Calculated properties

CaGdSb (space group No. 139), U: 5, valence: 3 by r²SCAN+U, with Gd³⁺ and U = 5 eV -> band gap calculated using r²SCAN+U with explicit 4f electrons 0.00 eV